r²SCAN+rVV10 predicts that Pd (001) in contact with Sr-terminated SrZrO3 (101) has a metal–substrate distance of 2.31 Å.